Computed values

| compound | case | method | remark | result |
|---|---|---|---|---|
| a Ga vacancy near the interface of pseudomorphic Al0.5Ga0.5N on GaN(0001) | 3.5 Å into the Al0.5Ga0.5N from interface 2, the N face, (000-1), of GaN against Al0.5Ga0.5N, at a site bonded to 4 N | TASK | one site in one model; one charge is only metastable; a broken-symmetry spin state; the same calculation in HSE06 missed its lab check | trap energy E_T − E_V for the +1/0 transition, with respect to the GaN valence band -0.17 eV |
| V_Ga + H near the Al2SiO5/GaN(0001) interface | 3.5 Å deep in GaN, interface 1, Ga-face (0001) GaN/Al2SiO5 | HSE06 | one site in one model; this method missed its lab check | trap energy E_T − E_V for the -1/-2 transition, with respect to the GaN valence band 1.86 eV |
| N vacancy near the interface of Si3N4 on polar GaN surfaces | depth 0.8 Å in GaN, interface 2 = N-polar (000-1) GaN meeting Si3N4, 3 Ga + 1 Si nearest neighbours | HSE06 | one site in one model; a metastable level; not converged with the cell's size; this method missed its lab check | trap energy E_T − E_V for the 0/-1 transition, with respect to the GaN valence band 1.96 eV; distance below the GaN CBM of the Fermi level at which charge states 0 and -1 have equal formation energy 1.25 eV; E_t − E_v (0/-1), a-Si3N4 1.68 eV; E_C − E_t (0/-1, a-Si3N4) 2.76 eV |
| F on N's site with added H near the interface of Al2O3 on GaN(0001) | 0.4 Å into the GaN from interface 1, the Ga face, (0001), of GaN against Al2O3 | r2SCAN | one site in one model; the same calculation in HSE06 missed its lab check | trap energy E_T − E_V for the +3/+1 transition, with respect to the GaN valence band 1.02 eV |
| H interstitial near where HfO2 meets the (0001) face of GaN | in a-HfO2, 4.6 Å from interface 2 with the N face (000-1) of GaN, relaxed with 1 O bond(s) at charge +1 and 3 Hf bond(s) at charge -1 | r2SCAN | one site in one model; a metastable level in HSE06; the H stays a proton, with its electrons on the stack's own atoms; the same calculation in HSE06 missed its lab check | trap energy E_T − E_V for the 0/-1 transition, with respect to the GaN valence band 0.97 eV |
| (V_O + H) near the interface of GaN(1-100) with overlying SiO2 | 0.7 Å deep in a-SiO2, measured from interface 1 | TASK | one site in one model; a metastable level in HSE06; the passivant doesn't stay bonded at the defect; its depth differs with its charge; the same calculation in HSE06 missed its lab check | trap energy E_T − E_V for the +3/+2 transition, with respect to the GaN valence band 0.55 eV |